Computed values

Task: estimate the HSE06 hybrid DFT result for Sb_Se in CsHSe (space group R3m, rhombohedral) (1/16 substitution) (remark: doubtful: the result may have an error that comes from the set-up or the analysis).
Answer: maximum atom-resolved spin moment 0.515 Bohr magnetons

Task: estimate the optPBE-vdW result for a (100) film of Pd2Au2Bi (about 14 Å thick (on the ordered crystal's own axes)).
Answer: DOS near EF (about ±0.2 eV) 0.504 states/eV per atom

Q: What does DFT (PBEsol) give for MgTaVO6 (space group Cm, monoclinic)?
A: The ΔHf is -2.68 eV/atom.

Q: What does r2SCAN meta-GGA give for Cs3Au2Br (space group P4/mmm, tetragonal)?
A: The calculated lowest direct bandgap is 2.556 eV.

Task: estimate the MS-B86bl result for ZrFeOs2B2 (space group Cmmm, orthorhombic).
Answer: ΔHf -0.38 eV/atom

Q: What does rev-vdW-DF2 give for a two-dimensional structure of SnGeS3 (space group P2_1/c, monoclinic) (1 monolayer)?
A: The electron affinity (EA) is 3.98 eV.

Task: estimate the r2SCAN meta-GGA result for P_Se (next to 1 Cu) in SrYCuSe3 (space group P2_1/m, monoclinic) (1/12 substitution).
Answer: calculated widest band gap in the vicinity of the Fermi level 1.028 eV and calculated E_gap (HOMO-LUMO) 0.000 eV

Q: What does DFT (PBEsol) give for H_i^{×} in Fe2Pd6Au (space group Fmmm, orthorhombic) (pure-element reservoirs, 27-atom supercell)?
A: The defect formation enthalpy ΔHf is -0.14 eV.

Q: What does PET-MAD-S 1.6 (machine-learned potential) give for Mg4Au3As (space group R-3m, rhombohedral)?
A: The bulk elastic modulus is 71 GPa.

Q: What does MACE-MPA-0 (machine-learned potential) give for Os_Si^{×} in YOs2Si2 (space group I4/mmm, tetragonal) (pure-element reservoirs, 25-atom supercell)?
A: The defect formation enthalpy ΔHf is 2.51 eV.

Task: estimate the BLYP result for Co_Ti^{×} in G-phase Ti6Co7Al16 (pure-element reservoirs, 29-atom supercell) (remark: doubtful: it includes the strain energy of another functional's geometry).
Answer: defect formation enthalpy ΔHf -0.32 eV

Task: estimate the r2SCAN meta-GGA result for N_O in La3AlO (space group Pm-3m, cubic) (1/8 substitution).
Answer: cell parameter a 5.044 angstrom, ⟨d⟩ from the doped site to its 6 NNs 2.500 angstrom and volume change per atom 0.484 %

Q: What does PBEsol+SOC give for a (010)-oriented surface of Na3HoCl6 (space group P2_1/c, monoclinic) (7.2 Å thin film)?
A: The electron affinity (EA) is 5.78 eV.

Q: What does MS-B86bl give for the (11-20) surface of BaCu2Se2 (space group P-3m1) (6.3 Å film)?
A: The electron affinity (EA) is 1.89 eV.

Q: What does HSE06 hybrid DFT give for a (100)-oriented surface of ZrTiSi4 (space group Pmma, orthorhombic) (10.8 Å thin film)?
A: The calculated electronic band gap is 0.00 eV.

Q: What does r2SCAN+rVV10 give for Fe substituting for Pd (site 1 of 2) in Pd3Au12In (space group P4/mmm) (1 in 6)?
A: The DOS near EF (about ±0.4 eV) is 0.367 states/eV per atom, the electron spin polarization in an energy window around EF is -17.66 %, the net spin magnetization integrated over the cell is 3.467 Bohr magnetons and the maximum atom-resolved spin moment is 3.448 Bohr magnetons.

Q: What does DFT (PBEsol) give for Ga_Al^{×} (site 2 of 3) in Ga3Al4BN8 (space group Cm, monoclinic) (pure-element reservoirs, 32-atom supercell)?
A: The defect formation enthalpy ΔHf is 1.85 eV.

Task: estimate the PET-MAD-S 1.6 (machine-learned potential) result for CaRuC (space group P4/nmm, tetragonal).
Answer: elastic constant C44 16.49 GPa and polycrystalline Poisson's ratio ν (Hill average) 0.272

Task: estimate the DFT (PBEsol) result for a (100)-oriented surface of WMoC (space group Pca2_1, orthorhombic) (9.0 Å thin film).
Answer: calculated electronic band gap 0.00 eV

Q: What does r2SCAN+D3(BJ) give for Bi substituting for Te (site 1 of 3) in Ga8Te3Se4S (space group P1) (1 in 6)?
A: The calculated widest band gap in the vicinity of the Fermi level is 0.401 eV and the calculated E_gap (HOMO-LUMO) is 0.000 eV.

Q: What does r2SCAN meta-GGA give for a neutral Zn-on-Mg antisite (4-fold site) in Mg5Zn4Al4 (space group P-1) (26-atom cell)?
A: The mean outward relaxation of the nearest neighbours around the defect is -0.134 angstrom and the largest atomic shift in the host crystal is 0.139 angstrom.

Task: estimate the r2SCAN meta-GGA result for Ag4Cu4PO5 (space group C2, monoclinic) (pair in the far arrangement) (remark: doubtful: the cells may be in different spin or electronic states, so their differences needn't come from the stated change).
Answer: DOS near EF (about ±0.4 eV) 0.282 states/eV per atom and defect pairing energy (negative when pairing is favourable) -0.723 eV

Task: estimate the r2SCAN+D3(BJ) result for AlTaSe2S2 (space group P-1, triclinic).
Answer: ΔHf -1.00 eV/atom

Task: estimate the HSE06 hybrid DFT result for a (010)-oriented surface of VRuO3 (space group P-1, triclinic) (8.5 Å thin film) (remark: doubtful: the run may have ended in a false, metastable or unconverged electronic or spin state).
Answer: electron affinity (EA) 4.10 eV